DFT results

compound  system  functional  remark  electron affinity [eV]
InSe (indium monoselenide)  two-dimensional structure  r2SCAN meta-GGA  -  4.39
InGaS₂  two-dimensional structure  PW91  -  4.49
W₂MoS₃Se₃  two-dimensional structure, uniaxial ΔL/L0 = +3.6% along the in-plane direction orthogonal to a shortest lattice vector  DFT (PBEsol)  doubtful  3.86
GeSSe  sheet, on the lattice of SnSSe  HSE06 hybrid DFT  -  5.74
ScSbSe₂Te  two-dimensional structure  DFT (PBEsol)  -  5.23
Hf2Zr2Se3S5  sheet, +1.5% biaxial strain in its plane  DFT (PBE)  -  5.16
WMoS4  sheet, +1.5% uniaxial strain in its plane, at right angles to a shortest lattice vector, other dimensions held  DFT (PBE)  -  4.25
InS (indium monosulfide)  two-dimensional structure  LAK  -  4.45
HfS₂ (hafnium disulfide)  two-dimensional structure, εxx = +2%, other strain components zero, x ∥ shortest lattice vector  HSEsol  -  4.92
WMoO₆  two-dimensional structure  HSE06@PBE  doubtful  6.79
HfSn₃S₈  two-dimensional structure  DFT (PBEsol)  -  5.84
Sc₂Ge₂Se₅  two-dimensional structure, in-plane strain: +2%, biaxial  DFT-LDA  -  5.31